Crystal  Space group  Case  Functional  Remark  Result
m-HfO2  -  N-Ti pair (N(i)–Ti(Hf)), net spin 0 μB at charge +3 and 1 μB at charge +2, in a metastable form at charge +3  HISS  from an extrapolated curve; such barriers missed their lab check, and real ones can be far lower  classical barrier to electron trapping by the defect in charge state +3, from configuration-coordinate curves 1.98 eV
wurtzite AlN  P6_3mc, no. 186  Al-site vanadium, net spin 1 μB at charge +1 and 2 μB at charge 0  HSE06 hybrid DFT  such barriers missed their lab check, and real ones can be far lower  classical barrier to electron trapping by the defect in charge state +1, from configuration-coordinate curves 2.01 eV; Marcus barrier for electron capture in charge state +1 1.85 eV; classical hole capture barrier at charge 0 from the configuration coordinate diagram 0.73 eV; non-radiative hole-capture barrier by Marcus theory, starting from charge state 0 0.66 eV
β-Ga2O3  C2/m, no. 12  H-C pair (H(i)–C(O)), on the O site with 3 Ga neighbours at a mean 1.91 Å, net spin 1 μB at charge 0 and 0 μB at charge -1  HISS  one charge is never the lowest (negative U); the host also self-traps holes; from an extrapolated curve; such barriers missed their lab check, and real ones can be far lower  classical hole capture barrier at charge -1 from the configuration coordinate diagram 0.84 eV
α-Al2O3  -  vacancy-N pair (V(O)–N(O)), net spin 0 μB at charge +3 and 1 μB at charge +2, in a metastable form at charge +3  DD-r2SCAN  a lower electronic state was found; the carrier changes its orbital on the way; one vibration describes it poorly; such barriers missed their lab check, and real ones can be far lower  classical hole capture barrier at charge +2 from the configuration coordinate diagram 0.19 eV
4H-SiC  -  Si-site Fe (Fe(Si)), on the hexagonal site of Si, net spin 3 μB at charge +1 and 4 μB at charge 0  DD-r2SCAN  the spin is unsure; from an extrapolated curve; such barriers missed their lab check, and real ones can be far lower  classical hole capture barrier at charge 0 from the configuration coordinate diagram 0.11 eV